DFT results

At the DFT (r2SCAN) level, HfOsBe (space group Pnma) shows a net magnetization of 0.00 μ_B/atom.
At the DFT (r2SCAN) level, hexagonal TiNi₆B₃ (space group P6₃mc) shows a net magnetization of 0.00 μ_B/atom.
According to DFT (r2SCAN), DyCu2Si2 (space group I4/mmm) (remark: 4f moments left out) has a net magnetization of 0.00 μ_B/atom.
At the PBE0 level, cubic SrHg₃F₈ (space group Pm-3m) shows a net magnetization of 0.00 μ_B/atom.
According to r2SCAN+U+rVV10, orthorhombic caesium tetrachloroferrate(III) (space group Cmcm) has a net magnetization of 0.00 μ_B/atom.
According to DFT (r2SCAN), Rb2HfS3 (space group C2/m) has a net magnetization of 0.00 μ_B/atom.
At the r2SCAN+rVV10 level, BrCl (space group P1) shows a net magnetization of 0.00 μ_B/atom.
According to DFT (r2SCAN), monoclinic LiRhGe₂O₆ (space group C2/c) has a net magnetization of 0.00 μ_B/atom.
According to DFT (r2SCAN), orthorhombic Li₄SmHg₃ (space group Cmcm) (remark: 4f moments left out) has a net magnetization of 0.00 μ_B/atom.
According to r2SCAN+D3, Mg(OH)2·H2O (space group Cc) has a net magnetization of 0.00 μ_B/atom.
At the r2SCAN+U level, λ-manganese(IV) oxide shows a net magnetization of 1.00 μ_B/atom.
According to DFT (PBE), orthorhombic Li₉Mn₂N₈ (space group Pmm2) has a net magnetization of 0.05 μ_B/atom.
According to DFT (PBE), Nb2Co2AlSb (space group I-42d) has a net magnetization of 0.00 μ_B/atom.
At the r2SCAN+rVV10 level, monoclinic LiBiO₂ (space group Cc) shows a net magnetization of 0.00 μ_B/atom.
According to DFT (r2SCAN), Ge2SeS3 (space group P2221) has a net magnetization of 0.00 μ_B/atom.
At the DFT (r2SCAN) level, Tl3La2Br15 (space group R32) shows a net magnetization of 0.00 μ_B/atom.
According to vdW-DF-cx, rhombohedral NbSeCl (space group R3m) has a net magnetization of 0.00 μ_B/atom.
At the DFT (r2SCAN) level, hexagonal boron monophosphide (space group P6₃/mmc) shows a net magnetization of 0.00 μ_B/atom.
At the r2SCAN+U level, monoclinic Fe₄PdF₁₅ (space group C2) shows a net magnetization of 0.00 μ_B/atom.
At the DFT (r2SCAN) level, hexagonal NaZnP (space group P6₃/mmc) shows a net magnetization of 0.00 μ_B/atom.
According to DFT (PBE), hexagonal YbAuGe (space group P6₃/mmc) has a net magnetization of 0.00 μ_B/atom.
At the r2SCAN+rVV10 level, triclinic CsHg₂AuI₆ (space group P1) shows a net magnetization of 0.00 μ_B/atom.
At the DFT (r2SCAN) level, cubic CsMgH₃ (space group Pm-3m) shows a net magnetization of 0.00 μ_B/atom.
At the PBE0 level, monoclinic RbTl₄F₅ (space group C2) shows a net magnetization of 0.00 μ_B/atom.